DFT results

Task: estimate the hybrid DFT (HSE06) result for the (010) Co1 Ge4 La2 Pt1 surface (space group Amm2) (film 4.3 angstroms in thickness).
Answer: E_vac − EF 3.33 eV